Computed values

| Crystal | Space group | System | Method | Result |
|---|---|---|---|---|
| MgSnP2 | Ima2 | - | PET-OMat-S (machine-learned potential) | heat of formation 0.0 eV atom⁻¹ |
| In3ScO6 | R-3, #148 | R-3 atomic arrangement with 50% mixed pairs | MACE-MPA-0 (machine-learned potential) | bulk modulus K 158 GPa |